Calculated properties

Formula & Symmetry & Functional & Result \\
\hline
CdLiF$_3$ & P6$_3$22, hexagonal & r²SCAN & fluorine electric field gradient (V$_{zz}$) 5.32 ×10²¹ V/m²; η$_Q$(F) 1 \\
ZrCo5B2 & Immm & r²SCAN & C$_{abs}$/V of a small sphere in water (400–700 nm) 13 μm²/μm³; C$_{abs}$/V of a small sphere in water (700–1350 nm) 4.4 μm²/μm³ \\
InPd$_2$Ti$_2$Sb & I$\bar{4}$2d, tetragonal & r²SCAN & titanium electric field gradient (V$_{zz}$) -1.50 ×10²¹ V/m²; η$_Q$(Ti) 0.91; magnitude of e²qQ/h at the Ti site 8.98 MHz; highest zero-field quadrupole resonance frequency of the Ti nuclei 1.75 MHz; indium electric field gradient (V$_{zz}$) -0.79 ×10²¹ V/m²; η$_Q$(In) 0.00 \\
Mg$_2$SbO$_6$As & Cmcm, orthorhombic & r²SCAN & magnesium electric field gradient (V$_{zz}$) 0.97 ×10²¹ V/m²; η$_Q$(Mg) 0.93; magnitude of e²qQ/h at the Mg site 4.64 MHz; highest zero-field quadrupole resonance frequency of the Mg nuclei 1.24 MHz; antimony electric field gradient (V$_{zz}$) -28.8 ×10²¹ V/m²; η$_Q$(Sb) 0.20 \\